Calculated properties

Compound	Symmetry	System	Functional	Result
ZnHf4C2S	No. 187	on the lattice of Hf4ZnN2S	r²SCAN	mean distance to the closest neighbouring atom 2.374 Å; average distance from the C site to its 6 nearest neighbors 2.253 Å
ScInSeTe2	No. 166	on the lattice of BiScSeTe2	r2SCAN+rVV10	mean distance to the closest neighbouring atom 2.861 Å; average distance from the In site to its 6 nearest neighbors 2.940 Å
W3Hf2Ta	No. 123	on the lattice of TaNb2W3	r²SCAN	mean distance to the closest neighbouring atom 2.777 Å; average distance from the Hf site to its 8 nearest neighbors 2.817 Å
Hf2ZrInC	P4/mmm	on the lattice of Hf2TiInC	r²SCAN	mean distance to the closest neighbouring atom 2.368 Å; average distance from the Zr site to its 2 nearest neighbors 2.122 Å
Mo3VN4	No. 187	+2.4% shear strain between [0001] and [1-100]	r²SCAN	mean distance to the closest neighbouring atom 2.096 Å; minimum first-shell coordination distance d_min of Mo 2.100 Å; largest Mo–ligand distance in the first coordination shell 2.260 Å
Mo2TiNb	No. 216	on the lattice of NbWMo2	r²SCAN	mean distance to the closest neighbouring atom 2.760 Å; average distance from the Ti site to its 8 nearest neighbors 2.760 Å
Mg2SrAsSb	No. 156	on the lattice of CaMg2AsSb	r²SCAN	mean distance to the closest neighbouring atom 2.785 Å; average distance from the Sr site to its 6 nearest neighbors 3.213 Å
Mg4Cd3O7	I4/mmm	on the lattice of Mg4Zn3O7	r²SCAN	mean distance to the closest neighbouring atom 2.008 Å; average distance from the Cd site to its 6 nearest neighbors 2.184 Å
PtSeO4	No. 82	on the lattice of PtSO4	r²SCAN	mean distance to the closest neighbouring atom 1.728 Å
Sb4Se3	R-3m	+2% uniaxial strain along [1-100], other dimensions held	r2SCAN+D3(BJ)	mean distance to the closest neighbouring atom 2.857 Å; minimum first-shell coordination distance d_min of Se 2.815 Å; largest Se–ligand distance in the first coordination shell 3.013 Å
BaAuO2	C2/m	on the lattice of CaAuO2	HSE06	mean distance to the closest neighbouring atom 2.084 Å; average distance from the Ba site to its 6 nearest neighbors 2.486 Å
WNb2CN2	No. 38	+1.5% shear strain between [010] and [001]	r²SCAN	mean distance to the closest neighbouring atom 2.196 Å; minimum first-shell coordination distance d_min of C 2.220 Å; largest C–ligand distance in the first coordination shell 2.243 Å